{"compound": "the reaction Ta((CH3)3CNH)(NH)* → Ta(NH)* + (CH3)3CNH* on N-terminated ε-TaN(10-11)", "method": "r2SCAN+rVV10//rev-vdW-DF2", "remark": "the same calculation in rev-vdW-DF2 missed its lab check", "activation barrier relative to the adsorbed reactant [eV]": 0.83}